First-principles data

[GGA-PBEsol] La3Rh2PtSn3 (P-62m): lowest optical phonon at the zone centre (negative if imaginary) = 73.92 cm⁻¹
[GGA-PBEsol] Y5Ru4Ni (P4/mmm) (remark: without LO-TO splitting): highest zone-center phonon = 223 cm⁻¹
[HSE] Cd5ZnTe6 (P31m): lattice constant a = 7.941 Å, lattice constant c = 7.520 Å, density = 5.633 g/cm³, mean distance to the nearest neighbour = 2.768 Å, shortest distance between two atoms = 2.679 Å
[HSE12s] Y6GeTe3Se2 (C2/m), (010)-oriented surface, 6.2 Å film (remark: doubtful: it includes the strain energy of another functional's geometry): surface energy = 0.80 J/m²